1. BiY6Sb5 (space group C2/m, #12): r2SCAN+rVV10 Fermi-level density of states g(EF) in the presence of SOC 0.13 per eV per atom
2. Rh3Gd5 (space group P63/mcm, #193): DFT-r2SCAN distance between the nearest gadolinium and rhodium atoms 2.86 Å
3. AgLaCaSi3 (space group Fmmm, #69): DFT-r2SCAN Ca 3d partial density of states at the Fermi level per eV per Ca atom 0.51, La 5d partial density of states at the Fermi level per eV per La atom 0.90, La 4f partial density of states at the Fermi level per eV per La atom 0.080, Ag 4d partial density of states at the Fermi level per eV per Ag atom 0.045, Si 3p partial density of states at the Fermi level per eV per Si atom 0.19
4. Pd2TaSe3 (space group P21/m, #11): DFT-HSE06 computed fundamental gap including spin–orbit effects 0.00 eV
5. CaMoB3 (space group P21/m): DFT-r2SCAN average Bader charge of Ca 1.23 e, average Bader charge of Mo 0.77 e, average Bader charge of B -0.67 e
6. Al6PdSr2 (space group P-3m1, #164): DFT-r2SCAN Pd quadrupolar coupling constant CQ (absolute value) 34.0 MHz, highest NQR transition frequency for Pd 10.2 MHz, Vzz(Al) -1.88 ×10²¹ V/m², asymmetry parameter η of the Al EFG tensor 0.52, Al quadrupolar coupling constant CQ (absolute value) 6.67 MHz, highest NQR transition frequency for Al 1.91 MHz
7. CrPdTe4 (space group P2/m, #10): r2SCAN+rVV10 C44 20.9 GPa, C55 17.9 GPa, C66 12.1 GPa, C15 -0.2 GPa, C25 8.9 GPa, C35 -12.8 GPa
8. InNiZr (space group Pmma, #51): DFT-r2SCAN interband ε2 at 3 eV 18, interband ε2 at 5 eV 9.5
9. Al2CoMn (space group P4/mmm, #123): DFT-r2SCAN unscreened plasma energy of the conduction electrons 4.61 eV, minimum unscreened plasma energy over polarizations 4.07 eV, energy of the lowest plasmon mode 18.90 eV, solar energy absorption of an opaque layer 49 %, luminous transmittance of a 10 nm thick film 25 %, spectral width of the indefinite-permittivity range 0.00 eV
10. Rh5Sb (space group Cmmm, #65): DFT-r2SCAN Drude plasma energy ħΩ_p 4.21 eV, rms electron group velocity at EF 3.02 ×10⁵ m/s, resistivity–mean free path product (ρλ) 9.11 ×10⁻¹⁶ Ω m², smallest intraband plasma frequency 3.12 eV, ωp,max 4.87 eV, resistivity–mean free path product along the best axis 7.01 ×10⁻¹⁶ Ω m²
11. Bi2Ge2Se5 (space group P-3m1, #164): r2SCAN+rVV10 average Bader charge of Bi 1.07 e, average Bader charge of Ge 0.74 e, average Bader charge of Se -0.72 e
12. Na2CuCO7S (space group P21/m, #11): DFT-r2SCAN volume per atom 12.7 A^3/atom